Simulation summary

With MACE-MPA-0+D3(BJ) (machine-learned potential), we obtain for Ga₂TeSe (space group P3m1) a shear modulus (VRH average) of 18.56 GPa, a polycrystalline Young's modulus (Hill) of 46.27 GPa, a C11 of 70.75 GPa, a C12 of 21.82 GPa, a C13 of 14.43 GPa and a C33 of 41.82 GPa.
With PET-OMAD-S (machine-learned potential), we obtain for In₄GaAlAsP₅ (space group Cm) a cell volume per atom of 24 Å3/atom.
With PBEsol, we obtain for Au substituting for Mg in MgAl7 (space group R-3m) (1 in 4) a substitution energy E_sub of -1.4 eV.
Calculations on the (100) surface of WRuO4 (space group P-421m) (9.5 Å film) with r2SCAN yield an ionization energy of 5.8 eV.
Calculations on TiVO₄ (100) (space group Cmmm) (6.5-Å-thick slab) with AM05 (remark: doubtful: it includes the strain energy of another functional's geometry) yield a γ_surf of 0.4 J m⁻².
Calculations on a neutral Ga vacancy (5-fold site) in K2Ga3 (space group I4/mmm) (30-atom cell) with r2SCAN yield an average displacement of first-nearest-neighbor atoms away from the defect site of -0.454 Å and a largest displacement magnitude among host-lattice atoms of 2.179 Å.
Calculations on a neutral Te vacancy (site 1 of 4) in GeBi₄Te₇ (space group P3̄m1) (36-atom cell, μ_i = μ_i(pure element)) with r2SCAN+rVV10 yield an energy of formation of 1.8 eV.
Calculations on an In substitutional on Ga (site 1 of 6) in Ga₆PAs₅ (space group P3m1) (1 out of 18) with LDA (remark: doubtful: it includes the strain energy of another functional's geometry) yield a substitution energy E_sub of 0.3 eV.
Calculations on the (110) surface of CuNi (space group P4/mmm) (7.0 Å film) with MEAM (force field) yield a γ_surf of 1.6 J m⁻².
Calculations on neutral antisite K on the Cs sublattice in CsK₃Cl₄ (space group Pm3̄m) (simulation box of 32 atoms) with r2SCAN yield a theoretical widest DOS gap near the Fermi level E_F of 5.224 eV and a theoretical highest occupied to lowest unoccupied eigenvalue gap of 5.224 eV.
With PBE, we obtain for the (11-20) surface of GaAlN2 (space group P3m1) (9.5 Å film) an ionization energy of 5.8 eV.
Calculations on CsCl-type SiRu with RPBE (remark: doubtful) yield an average DOS within approximately ±0.2 eV of the Fermi level of 0.127 states/eV per atom.
With r2SCAN+D3(BJ), we obtain for an atomically thin sheet of NbWS₂Te₂ (space group Cm) (layer number N = 1) (remark: doubtful) a work function Φ of 4.9 eV.
Calculations on NbWC (112̄0) (space group P3m1) (6.2-Å-thick slab) with PBEsol yield a mean NN distance of 2.080 Å, a z_max − z_min of the slab's atomic positions of 4.638 Å and a shortest nearest-neighbor distance of 2.020 Å.
With r2SCAN+rVV10, we obtain for CdI2-type tin(IV) selenide a theoretical bandgap energy of 0.6 eV. Experiment gives it a band gap of 1.02 eV.
With SevenNet-l3i5 (machine-learned potential), we obtain for VFeCoAl (110) (space group F4̄3m) (7.9-Å-thick slab) a γ_surf of 2.0 J m⁻².